{"compound": "Mo6W5V", "space_group": "Immm", "system": "neutral vanadium-on-Mo antisite defect (next to 1 V and 7 W), periodic cell with 24 atoms", "method": "r2SCAN+SOC", "D(E) averaged from about 0.4 eV below to about 0.4 eV above EF [states/eV per atom]": 0.454}
{"compound": "Ba2WO5", "space_group": "Pnma", "system": "Ag substituting for W, 1 in 4", "method": "r2SCAN+rVV10", "cell spin magnetic moment [μB]": 1, "maximum spin magnetic moment on a single atom [μB]": 0.350}